First-principles data

- In on Hf's site near the interface of amorphous HfO2 on amorphous In2O3, 5.4 Å into the amorphous HfO2 from interface 1, at a site bonded to 7 O: r²SCAN (remark: one site in one model; shallow levels aren't counted; includes a wider rearrangement of the stack) stable charge state at the a-In₂O₃ VBM 1 e, stable charge state at the CBM of amorphous In₂O₃ -1 e